r2SCAN meta-GGA predicts that Na2TiTeO6 (11-20) (space group R-3, rhombohedral) (8.1-Å-thick slab) has an electron affinity of 4.7 eV.